Simulation summary

r2SCAN+D3(BJ) gives trigonal Hf3Zr2S8Te2 in P-3m1 a density of states within about 0.4 eV of the Fermi energy of 0.224 states/eV per atom.